Task: estimate the DFT-HSE06 result for the (110) surface of Na3BrI2 (I4/mmm) (9.4 Å film).
Answer: EA 1.89 eV

Task: estimate the r²SCAN+rVV10 result for a (11-20) slab of Ge3 Se1 Sn2 Te4 (R3m, #160) (8.7 Å film).
Answer: EA 4.04 eV

Q: What does DFT (LDA) give for a (10-10) slab of N1 O2 Tl1 (P3121, #152) (15.9 Å film) (remark: doubtful: the cells may differ in a second way, such as a distortion that only some of them made, so their differences needn't come from the stated change)?
A: The EA is 3.66 eV.

Q: What does WC give for a (100) slab of As1 In5 Sb4 (I-4, #82) (20.3 Å film)?
A: The EA is 3.71 eV.

Task: estimate the TASK result for a (100) slab of Al5 As1 P2 Sb2 (Imm2, #44) (4.1 Å film).
Answer: EA 3.11 eV

Q: What does SCAN give for the (11-20) surface of Mg4CdTe5 (R3m) (6.8 Å film)?
A: The EA is 3.24 eV.

Task: estimate the WC result for a (110) slab of C1 Cd1 N2 (I-42d, #122) (10.3 Å film).
Answer: EA 3.47 eV

Task: estimate the DFT-r2SCAN result for an atomically thin sheet of Bi2 Ga2 Sb2 Te9.
Answer: EA 4.23 eV

Q: What does mBEEF give for a (010) slab of Mg1 Se4 Te1 Zn4 (Cm, #8) (8.2 Å film)?
A: The EA is 3.57 eV.

Task: estimate the HSE06@PBE result for a (11-20) slab of Al2 As3 Ga1 (P3m1, #156) (6.0 Å film).
Answer: EA 4.69 eV

Q: What does HISS give for an atomically thin sheet of Ge1 P1 (R-3m, #166) (3 layers)?
A: The EA is 4.52 eV.

Task: estimate the HSE06+D3 result for a sheet of Ga2TeSe (Pnma) (2 layers).
Answer: EA 3.71 eV

Task: estimate the DFT-HSE06 result for a (11-20) slab of Mg1 N2 V1 (R-3m, #166) (8.7 Å film) (remark: doubtful).
Answer: EA 3.10 eV

Task: estimate the DFT-HSE06 result for a (100) slab of I4 In2 Sr1 (C2/m, #12) (6.1 Å film).
Answer: EA 2.98 eV

Task: estimate the DFT-HSE06 result for a sheet of 2H-WTe2 (P63/mmc) (2 layers).
Answer: EA 3.56 eV

Task: estimate the DFT-r2SCAN result for a (11-20) slab of Cs1 H1 Na1 P1 (P3m1, #156) (5.1 Å film).
Answer: EA 1.23 eV